{"formula": "native oxide of molybdenum, modeled as amorphous MoO3 with 4.1 OH per nm²", "case": "reaction O-H* + MoO2(acac)2 → O-MoO(OH)(acac)2* (MoO2(acac)2 = bis(acetylacetonato)dioxomolybdenum), supercell area of 1.46 nm²", "xc": "HSE06-D3(BJ)//r2SCAN+rVV10", "remark": "r2SCAN+rVV10 missed its lab check on barriers; from a constrained structure, not a true saddle; one patch of a glass that a learned potential made", "reaction barrier from the adsorbed state [eV]": 0.86, "saddle-point energy relative to the isolated reactants [eV]": -0.81}
{"formula": "H-covered Ge(100)-(2×1) at 1 ML (one H per dimer atom)", "case": "reaction Ge-H* + Hf(NEtMe)4 → Ge-Hf(NEtMe)3* + HNEtMe (ligand exchange on a hydrogen-ended surface), surface supercell of 1.28 nm²", "xc": "ωB97M-V//r2SCAN+rVV10", "remark": "not checked against measurements; a lower path may exist", "energy barrier measured from the adsorbed state [eV]": 0.58, "energy of the transition state above the separated reactants [eV]": -0.42, "E_a,rev (from adsorbed products) [eV]": 0.73, "overall energy barrier including desorption (largest rise from any state to a later one) [eV]": 0.58}
{"formula": "Si(100) 2×1 with both atoms of every dimer bearing one H", "case": "etch step (*Ge)2(*SiH)SiF + HF(g) → (*Ge)(*SiH)SiF2 + *GeH (HF breaking the Si-Ge back bond; Ge in place of two of the site's Si neighbours), cell area 1.18 nm²", "xc": "RPBE//r2SCAN+rVV10", "remark": "r2SCAN+rVV10 missed its lab check on barriers", "energy barrier from the adsorbed state [eV]": 1.52, "ΔE_TS (relative to the separated reactants) [eV]": 1.46, "reverse barrier [eV]": 1.70}
{"formula": "(101) surface of α-cristobalite SiO2 with a single-silanol density of 4.9 nm⁻²", "case": "etch step (*O)SiF3 + CH2F2(g) → *OCH2F + SiF4(g) (CH2F2 breaking the last Si-O back bond; once the site has reacted with 2 HF), in-plane cell area of 1.63 nm²", "xc": "r2SCAN+rVV10", "remark": "this method missed its lab check on barriers", "activation energy E_a with respect to the adsorbed reactant state [eV]": 2.39, "ΔE_TS vs. isolated reactants [eV]": 1.95, "E_a,rev (from adsorbed products) [eV]": 2.51}
{"formula": "bare Mo(110)", "case": "reaction benzotriazole → C6H4N3* + H* (by C-H scission), 1.12 nm² cell", "xc": "optB88-vdW//r2SCAN+rVV10", "remark": "r2SCAN+rVV10 missed its lab check on barriers", "reaction barrier from the adsorbed state [eV]": 0.77, "saddle-point energy relative to the isolated reactants [eV]": -2.72}
{"formula": "NH2/NH-terminated β-Si3N4(0001) (6.0 NH2/nm², 6.0 NH/nm²)", "case": "etch step (*N)2SiF2 + H2S(g) → (*N)SiF2(SH) + *NH (H2S breaking the Si-N back bond; once the site has reacted with 1 HF; the site also has a dative bond to *NH2), in-plane cell area of 1.50 nm²", "xc": "RPBE//r2SCAN+rVV10", "remark": "r2SCAN+rVV10 missed its lab check on barriers", "activation energy E_a with respect to the adsorbed reactant state [eV]": 3.35, "ΔE_TS vs. isolated reactants [eV]": 3.32, "reverse barrier [eV]": 2.88}
{"formula": "4H-polytype SiC(0001) otherwise covered by H", "case": "reaction C2H5* → H* + C2H4(g) (β-hydride elimination; the group's β H atom goes to the Si atom that bore the alkyl) at two neighbouring top atoms (Si-C2H5 and Si-H), surface supercell of 0.98 nm²", "xc": "ωB97M-V//r2SCAN+rVV10 with a CCSD(T) cluster correction", "remark": "not checked against measurements", "forward activation energy [eV]": 4.00, "E_a,rev (from adsorbed products) [eV]": 2.77}
{"formula": "organosilicate glass (SiCOH) with one methyl group to each Si (modelled as Si22C22O33H66)", "case": "reaction Si-CH3 + NH3 → Si-NH2 + CH4 of one molecule with one Si-CH3 bond, at the bond with the lowest transition state found", "xc": "PBE0-D3(BJ) on r2SCAN+rVV10 geometries", "remark": "barely checked against measurements; the glass is a bond-switching model; probably about 0.2 eV too low, to judge by coupled cluster on molecules; the molecule may have easier ways to react", "reaction barrier measured from the molecule's most stable state beside the bond [eV]": 1.99}
{"formula": "Si(001)-(2×1):H surface with SB steps of the nonrebonded type, bare only at the reaction site", "case": "reaction Cl* + H* → HCl(g) (recombinative desorption) at two neighbouring atoms of a step's edge (Ge-Cl and Ge-H), surface supercell of 4.73 nm²", "xc": "HSE06-D3(BJ)//r2SCAN+rVV10 with a ωB97M-V cluster correction", "remark": "r2SCAN+rVV10 missed its lab check on barriers; a spin crossing wasn't calculated; a state with two lone dangling bonds may have a lower, spin-polarized form; the saddle may be that of another motion", "forward activation energy [eV]": 2.23, "E_a,rev (from adsorbed products) [eV]": 0.08}
{"formula": "amorphous Ta2O5 with 4.7 OH per nm²", "case": "reaction Ru(C6H6)(chd) → Ru(C6H6)* + chd (Ru(C6H6)(chd) = (benzene)(1,3-cyclohexadiene)ruthenium), 1.27 nm² cell", "xc": "optB88-vdW//r2SCAN+rVV10", "remark": "r2SCAN+rVV10 missed its lab check on barriers; a lower path may exist; one patch of a glass that a learned potential made; the saddle may be that of another motion; the slab has a lower form", "reaction barrier from the adsorbed state [eV]": 2.23, "saddle-point energy relative to the isolated reactants [eV]": 0.84}
{"formula": "non-crystalline SiC hydrogenated to 42 at.% H (cell formula Si40C44H60)", "case": "reaction Si-C + H2 → Si-H + H-C of one molecule with one Si-C bond, for the bond with the lowest-energy transition state found", "xc": "r2SCAN+rVV10", "remark": "barely checked against measurements; the glass is a bond-switching model; probably about 0.2 eV too low, to judge by coupled cluster on molecules", "reaction barrier measured from the molecule's most stable state beside the bond [eV]": 1.16}
{"formula": "Cu2O(100) with 5.6 bridging OH per 100 Å² (model for the native oxide on copper)", "case": "reaction C6H11* + H2O → C6H12O + H* at a full inhibitor layer of 3-hexyne (bound by hexyne + H* → C6H11*; 2.8 per nm²), supercell area of 1.43 nm²", "xc": "rev-vdW-DF2//r2SCAN+rVV10", "remark": "r2SCAN+rVV10 missed its lab check on layers' densities and losses; a higher saddle may lie on the way", "reaction barrier from the adsorbed state [eV]": 2.01, "saddle-point energy relative to the isolated reactants [eV]": 1.53}